Simulation summary

r2SCAN+U run on Cd3V2O8 (cadmium orthovanadate) (space group P4_332) finished: mass per unit volume = 5.46 g/cm3, signed distance to the hull of all other phases (positive above) = 6 meV per atom